NdCoSi3 (I4mm) | r2SCAN | stiffness matrix element C11: 221 GPa | stiffness matrix element C12: 71.0 GPa | stiffness matrix element C13: 77.1 GPa | stiffness matrix element C33: 244 GPa | stiffness matrix element C44: 78.0 GPa | stiffness matrix element C66: 73.6 GPa
CePd2Zn3 (P6/mmm) | r2SCAN | Zn quadrupolar coupling constant CQ (absolute value): 15.9 MHz | position of the highest-frequency peak in the zinc NQR spectrum: 4.33 MHz
Pd6CuSb (C2/m) | r2SCAN | per-atom electron population of the occupied Sb(5p) states: 3.1 | occupied Sb 5p band center relative to the Fermi level: -4.75 eV
K2LiCoF6 (Immm) | r2SCAN+U | bulk/shear modulus ratio: 2.27 | longitudinal elastic wave velocity (vl): 5.09 km s⁻¹ | transverse acoustic velocity: 2.68 km s⁻¹ | average acoustic velocity: 3.00 km s⁻¹ | θD: 384 K | κ_min: 1.1 W/mK
PuO(CO3) (P63/mmc) | r2SCAN+U | theoretical direct gap Eg^dir: 1.44 eV | theoretical electronic band gap Eg with SOC included: 1.26 eV
K3TlTe4 (Immm) | r2SCAN+rVV10 | ΔHf: -0.74 eV/atom
MnThSe3 (Cmcm) | r2SCAN | electron density-of-states effective mass: 1.2 mₑ | NC (300 K): 3.4e+19 per cm³ | energy distance to the next-lowest conduction band with the same spin orientation: 0.41 eV | hole effective mass mp*: 0.50 mₑ | density-of-states mass md* for holes: 0.61 mₑ | VB effective density of states at 300 K: 1.2e+19 per cm³
Ni(VO)2(PO4)2 (P21/c) | r2SCAN+U | shear modulus: 61.1 GPa | E: 155 GPa | Poisson ratio: 0.26 | density: 3.75 g/cc | inverse volume compressibility: 103 GPa | universal anisotropy: 0.60
Co2Ta2O7 (C2/m) | r2SCAN+U | ⟨V_Bader⟩(Co): 10.4 Å^3 | ⟨V_Bader⟩(Ta): 10.5 Å^3 | ⟨V_Bader⟩(O): 15.1 Å^3
YTiP (Pnma) | r2SCAN | per-atom electron population of the occupied Y(4d) states: 2.3 | occupied Y 4d band center relative to the Fermi level: -2.26 eV | per-atom electron population of the occupied Ti(3d) states: 2.9 | occupied Ti 3d band center relative to the Fermi level: -1.35 eV | per-atom electron population of the occupied P(3p) states: 3.9 | occupied P 3p band center relative to the Fermi level: -3.73 eV
KFe2PdCl8 (C2/m) | r2SCAN+U+rVV10 | electron effective mass me* along the b direction: 3.9 mₑ
TaCuSi (Pnma) | r2SCAN | stiffness matrix element C11: 352 GPa | stiffness matrix element C12: 152 GPa | stiffness matrix element C13: 119 GPa | stiffness matrix element C22: 331 GPa | stiffness matrix element C23: 168 GPa | stiffness matrix element C33: 311 GPa
NaAcTiO4 (P4/nmm) | r2SCAN | ⟨V_Bader⟩(Na): 9.1 Å^3 | ⟨V_Bader⟩(Ac): 20.1 Å^3 | ⟨V_Bader⟩(Ti): 7.3 Å^3 | ⟨V_Bader⟩(O): 15.1 Å^3
Hf2Zn (I4/mmm) | r2SCAN | plasma energy ħω_p: 4.33 eV | Fermi-surface rms average of vF: 4.58 ×10⁵ m/s | ρ0λ product: 12.7 ×10⁻¹⁶ Ω m² | minimum plasma frequency: 3.29 eV | ħω_p (max): 4.77 eV | best-axis ρλ: 10.6 ×10⁻¹⁶ Ω m²
HfAu2Zn3 (P6/mmm) | r2SCAN | mean net atomic charge of Hf from Bader analysis: 1.70 e | mean net atomic charge of Au from Bader analysis: -1.06 e | mean net atomic charge of Zn from Bader analysis: 0.14 e
KTlGeSe2S (C2/m) | r2SCAN+rVV10 | stiffness matrix element C46: -0.6 GPa
Sr6Te5Se (C2/m) | r2SCAN+rVV10 | effective mass of electrons at an angle of 2° to [10−1]: 0.36 mₑ | conduction-band effective mass normal to that direction: 0.37 mₑ
TlGaSiO4 (P63) | r2SCAN | per-atom electron population of the occupied Ga(4p) states: 0.8 | occupied Ga 4p band center relative to the valence band maximum: -4.11 eV | per-atom electron population of the occupied Si(3p) states: 0.9 | occupied Si 3p band center relative to the valence band maximum: -4.04 eV | per-atom electron population of the occupied O(2p) states: 5.1 | occupied O 2p band center relative to the valence band maximum: -2.38 eV
SrPd2InGe (P4/nmm) | r2SCAN | In quadrupolar coupling constant CQ (absolute value): 109 MHz | position of the highest-frequency peak in the indium NQR spectrum: 18.1 MHz | principal component of the electric field gradient at the germanium site: -1.74 ×10²¹ V/m² | asymmetry parameter of the electric field gradient at Ge: 0.00 | Ge quadrupolar coupling constant CQ (absolute value): 8.26 MHz | position of the highest-frequency peak in the germanium NQR spectrum: 1.38 MHz
C15H10N4 (P-1) | r2SCAN+rVV10 | electron density-of-states effective mass: 8.4 mₑ | NC (300 K): 6.1e+20 per cm³ | energy offset of the second conduction band from the first: 0.16 eV | hole effective mass mp*: 6.0 mₑ | density-of-states mass md* for holes: 8.1 mₑ | VB effective density of states at 300 K: 5.7e+20 per cm³
Mg4PdPtSi2 (P-6m2) | r2SCAN | plasma energy ħω_p: 4.77 eV | Fermi-surface rms average of vF: 7.57 ×10⁵ m/s | ρ0λ product: 18.5 ×10⁻¹⁶ Ω m² | minimum plasma frequency: 2.36 eV | ħω_p (max): 5.60 eV | best-axis ρλ: 14.1 ×10⁻¹⁶ Ω m²
Na2CdTiF8 (Cmmm) | r2SCAN | E above hull: 62 meV/atom | cohesive energy (E_coh): 4.41 eV/atom | density: 3.54 g/cc
Cs4LaAc3S8 (R-3m) | r2SCAN+rVV10 | closest La–S contact distance: 2.94 Å | closest Ac–S contact distance: 3.00 Å | closest Cs–S contact distance: 3.54 Å
C24H20CuN14O6 (P-1) | r2SCAN+rVV10 | electron density-of-states effective mass: 14 mₑ | NC (300 K): 1.3e+21 per cm³ | energy distance to the next-lowest conduction band with the same spin orientation: 0.73 eV | absolute energy difference between the majority- and minority-spin conduction band edges: 0.70 eV | density-of-states mass md* for holes: 11 mₑ | VB effective density of states at 300 K: 8.9e+20 per cm³
Ba2LaCu2CoO7 (Pmmm) | r2SCAN+U | mean net atomic charge of Ba from Bader analysis: 1.57 e | mean net atomic charge of La from Bader analysis: 2.12 e | mean net atomic charge of Cu from Bader analysis: 1.10 e | mean net atomic charge of Co from Bader analysis: 1.32 e | mean net atomic charge of O from Bader analysis: -1.25 e
TaNiB (Cmcm) | r2SCAN | interband part of Im ε(ω) at a photon energy of 3 eV: 19 | interband part of Im ε(ω) at a photon energy of 5 eV: 11
C7H6S5 (P-1) | r2SCAN+rVV10 shifted to the HSE06 gap | RI (long-wavelength limit): 2.15 | high-frequency relative permittivity: 4.61 | optical constant n at 589 nm: 2.60 | static electronic birefringence: 0.667 | optical birefringence at 589 nm: 1.028 | photon energy hν at the 1 per micron onset of direct absorption: 2.23 eV
V12Si3As (Pmmm) | r2SCAN | saturation magnetization: 0.091 T | Fermi-level spin polarization: -25 %
W3Mo5 (Amm2) | r2SCAN | per-atom electron population of the occupied W(5d) states: 4.8 | occupied W 5d band center relative to the Fermi level: -3.12 eV | per-atom electron population of the occupied Mo(4d) states: 5.2 | occupied Mo 4d band center relative to the Fermi level: -3.04 eV
Nb4Mo3Cr (P4/mmm) | r2SCAN | shear modulus: 70.1 GPa | E: 188 GPa | Poisson ratio: 0.34 | density: 9.07 g/cc | inverse volume compressibility: 199 GPa | universal anisotropy: 0.96
In4Ga5 (I4/mmm) | r2SCAN | ⟨V_Bader⟩(In): 23.4 Å^3 | ⟨V_Bader⟩(Ga): 20.3 Å^3
C13H20N2O (P-1) | r2SCAN+rVV10 | V/N: 7.7 Å3/atom